* Ca3ZnO in Pm-3m: r²SCAN bulk modulus 51 GPa
* Ru2W5Ti3 in P4/mmm: r²SCAN bulk modulus 255 GPa
* Rh9Zr2Sc5Y4B16 in P6/mmm: GGA-PBEsol bulk modulus 191 GPa
* TlFeLa3 in P63/mmc: r²SCAN bulk modulus 39 GPa
* BeSrGe in P63/mmc: r²SCAN bulk modulus 57 GPa
* Pa2RbCsTe6 in Fm-3m: r²SCAN bulk modulus 42 GPa
* ReN in Pm-3m: r²SCAN bulk modulus 397 GPa
* Al2Be3Rh4Co2 in I4mm: r²SCAN bulk modulus 207 GPa